Computed values

* FeGa2Ge (P21/c): DFT (r2SCAN) density 7.15 g/cm³, cohesive energy 3.54 eV/atom, states at Fermi level 0.097 per eV per atom
* Rh3F4 (P-1): DFT (r2SCAN) density 7.39 g/cm³, energy above competing phases 84 meV/atom, cohesive energy 4.13 eV/atom, states at Fermi level 0.37 per eV per atom
* Hf2Cu7 (P3m1), spin-paired calculation: DFT (r2SCAN) density 10.86 g/cm³, cohesive energy 4.56 eV/atom, states at Fermi level 0.459 per eV per atom
* Mn2Rh2H (Cmce): DFT (r2SCAN) density 8.77 g/cm³, energy above competing phases -16 meV/atom, cohesive energy 4.29 eV/atom, states at Fermi level 0.34 per eV per atom
* BaLa2O4 (Fd-3m): DFT (r2SCAN) density 5.51 g/cm³, energy above competing phases 22 meV/atom, cohesive energy 6.44 eV/atom
* Zn3Mo2N4 (P6_3mc): DFT (r2SCAN) density 7.48 g/cm³, energy above competing phases 34 meV/atom, cohesive energy 4.23 eV/atom, states at Fermi level 0.11 per eV per atom
* Fe5N (Pbam): DFT (r2SCAN) density 7.33 g/cm³, energy above competing phases 17 meV/atom, cohesive energy 4.74 eV/atom, states at Fermi level 0.44 per eV per atom
* ZrMoGa3 (Pc): DFT-PBEsol density 8.22 g/cm³, states at Fermi level 0.50 per eV per atom
* Rh2ZrS5 (C2/m): r2SCAN+rVV10 density 5.08 g/cm³, energy above competing phases 54 meV/atom, cohesive energy 5.15 eV/atom
* SiSe2 (P42/nmc), no spin: r2SCAN+rVV10 density 4.21 g/cm³, cohesive energy 3.86 eV/atom; vs measured: SiSe2 (phase not stated): density 3.665 g/cm³, cohesive energy 3.61 eV per atom (heats of formation)
* KOsBeH7 (C2): DFT (r2SCAN) density 3.23 g/cm³, energy above competing phases -31 meV/atom, cohesive energy 3.13 eV/atom
* CoCr3Te6 (P-31c): DFT (r2SCAN) density 6.70 g/cm³, energy above competing phases 68 meV/atom, cohesive energy 3.19 eV/atom, states at Fermi level 0.38 per eV per atom